{"compound": "ordered Si0.5Ge0.5", "space_group": "P1", "system": "silicon-site aluminum (site 6 of 6), 1 in 24", "method": "PET-OMat-S (machine-learned potential)", "substitution energy [eV]": 0.32}
{"compound": "GaAl2N3 (gallium aluminum nitride)", "space_group": "P3m1", "system": "aluminum-site scandium (site 3 of 4), 1 in 16", "method": "DFT (PBEsol)", "substitution energy [eV]": 0.14}
{"compound": "ordered Sn0.2Si0.3Ge0.5", "space_group": "Cm", "system": "tin-site aluminum (site 2 of 2), 1 in 6", "method": "DFT (PBE)", "substitution energy [eV]": -0.20}
{"compound": "MoSi3C4", "space_group": "P3m1", "system": "silicon-site aluminum (site 3 of 3), 1 in 12", "method": "r²SCAN+SOC", "remark": "doubtful: it includes the strain energy of another functional's geometry", "substitution energy [eV]": 0.81}
{"compound": "ordered In0.5Ga0.5Se0.75Te0.25", "space_group": "P3m1", "system": "tellurium-site bismuth, 1 in 4", "method": "PBE+D4", "remark": "doubtful: it includes the strain energy of another functional's geometry", "substitution energy [eV]": 0.98}
{"compound": "TaWS4 (tantalum tungsten sulfide)", "space_group": "P-6m2", "system": "sulfur-site iodine (next to 3 Ta), 1 in 16", "method": "PET-MAD-S 1.6 (machine-learned potential)", "remark": "doubtful: it includes the strain energy of another functional's geometry", "substitution energy [eV]": 0.86}
{"compound": "AlB2-type niobium diboride", "space_group": "P6/mmm", "system": "niobium-site titanium, under +1.2% of biaxial strain in the (0001) plane, 1 in 8", "method": "TPSS", "remark": "doubtful: it includes the strain energy of another functional's geometry", "substitution energy [eV]": -1.20}
{"compound": "Ba3HfTi2O9 (barium hafnium titanium oxide)", "space_group": "Pmm2", "system": "oxygen-site chlorine (site 5 of 6), 1 in 18", "method": "DFT (PBE)", "substitution energy [eV]": 3.81}
{"compound": "intermetallic TiCuAl4", "space_group": "Cmmm", "system": "copper-site lithium, 1 in 4", "method": "DFT (PBEsol)", "substitution energy [eV]": 0.59}
{"compound": "ordered In0.5Ga0.5S", "space_group": "R3m", "system": "gallium-site silicon, 1 in 7", "method": "PBE+D3(BJ)", "substitution energy [eV]": 1.76}
{"compound": "Sn6Ge3Si5", "space_group": "P1", "system": "tin-site aluminum (site 5 of 6), 1 in 12", "method": "DFT (PBE)", "substitution energy [eV]": 0.04}
{"compound": "NbW2Mo2C5", "space_group": "P3m1", "system": "Mn substituting for W (site 2 of 2), 1 in 8", "method": "PET-OMat-S (machine-learned potential)", "substitution energy [eV]": 1.21}
{"compound": "BeZnSe2 (beryllium zinc selenide)", "space_group": "I-42d", "system": "zinc-site gold, 1 in 8", "method": "DFT (PBE)", "substitution energy [eV]": 2.18}
{"compound": "ordered W0.5Mo0.5Si2", "space_group": "Imma", "system": "silicon-site gallium (next to 3 Mo, 5 Si and 2 W), 1 in 24", "method": "r2SCAN meta-GGA", "remark": "doubtful: it includes the strain energy of another functional's geometry", "substitution energy [eV]": 0.54}
{"compound": "SnSiO4", "space_group": "Cmmm", "system": "Cl substituting for O (4-fold site), 1 in 16", "method": "PBE+D3", "remark": "doubtful: it includes the strain energy of another functional's geometry", "substitution energy [eV]": 2.62}
{"compound": "In2GaSb3 (indium gallium antimonide)", "space_group": "P3m1", "system": "indium-site hafnium (site 2 of 2), 1 in 8", "method": "PET-OMat-S (machine-learned potential)", "substitution energy [eV]": 0.79}
{"compound": "intermetallic PtCuAl4", "space_group": "R-3m", "system": "aluminum-site tin (10-fold site), 1 in 16", "method": "SevenNet-0 (machine-learned potential)", "substitution energy [eV]": 0.42}
{"compound": "HfSiO4", "space_group": "F-43m", "system": "Ga substituting for Si, 1 in 4", "method": "DFT (PBEsol)", "remark": "doubtful", "substitution energy [eV]": 6.17}
{"compound": "VNbS4 (vanadium niobium sulfide)", "space_group": "P-6m2", "system": "vanadium-site titanium, 1 in 4", "method": "vdW-DF-C09", "remark": "doubtful: it includes the strain energy of another functional's geometry", "substitution energy [eV]": -0.83}
{"compound": "Cd6S5Se", "space_group": "Cm", "system": "cadmium-site indium (site 1 of 6), 1 in 18", "method": "PET-MAD-S 1.6+D3(BJ) (machine-learned potential)", "substitution energy [eV]": 0.11}
{"compound": "4H-silicon carbide", "system": "carbon-site phosphorus (site 1 of 2), under -1.6% of biaxial strain in the (0001) plane, 1 in 16", "method": "DFT (PBEsol)", "remark": "doubtful", "substitution energy [eV]": 3.21}
{"compound": "InS (indium monosulfide)", "space_group": "Pnnm", "system": "indium-site tin, 1 in 16", "method": "MACE-MPA-0 (machine-learned potential)", "substitution energy [eV]": 0.31}
{"compound": "SnSi5Ge6", "space_group": "P3m1", "system": "In substituting for Sn, 1 in 4", "method": "DFT (PBEsol)", "substitution energy [eV]": 0.09}
{"compound": "LiB2C4", "space_group": "Cmmm", "system": "Cl substituting for B, 1 in 8", "method": "DFT (PBE)", "substitution energy [eV]": 1.92}